1. Zr<sub>6</sub>CN<sub>5</sub> [C2/m], (131)-oriented surface: the study of adsorption in HSE06+D4 (starting from r²SCAN's structures) adsorption energy of O by HSE06+D4 -0.73 eV
2. ZnHfN2 [P3m1], (11-20) surface: the study of adsorption in HSE06+D4 (starting from r²SCAN+rVV10's structures) adsorption energy of O by HSE06+D4 1.37 eV, adsorption energy of S by HSE06+D4 -0.66 eV, adsorption energy of O less that of S by HSE06+D4 2.034 eV
3. zinc-blende gallium nitride, (110)-oriented surface: the study of adsorption in HSE06+D4 (starting from r²SCAN's structures) adsorption energy of O by HSE06+D4 2.57 eV, adsorption energy of S by HSE06+D4 -0.42 eV, adsorption energy of O less that of S by HSE06+D4 2.996 eV
4. HgBeTe₂ [#122], (102)-oriented surface: the study of adsorption in HSE06+D4 (starting from r²SCAN's structures) adsorption energy of O by HSE06+D4 0.62 eV, adsorption energy of S by HSE06+D4 0.16 eV, adsorption energy of O less that of S by HSE06+D4 0.459 eV
5. WAlSi [P3<sub>2</sub>12], (11-21)-oriented surface: the study of adsorption in HSE06+D4 (starting from r²SCAN's structures) adsorption energy of O by HSE06+D4 -1.31 eV
6. Ti2NbMo2 [R-3m], (11-20) surface: the study of adsorption in HSE06+D4 (starting from r²SCAN's structures) adsorption energy of O by HSE06+D4 -3.06 eV
7. Al<sub>2</sub>SbP [R3m], (11-20)-oriented surface: the study of adsorption in HSE06+D4 (starting from r²SCAN+rVV10's structures) adsorption energy of O by HSE06+D4 -0.14 eV
8. Sc2Hf3N4 [C2/m], (31-2) surface: the study of adsorption in HSE06+D4 (starting from r²SCAN's structures) adsorption energy of O by HSE06+D4 -3.138 eV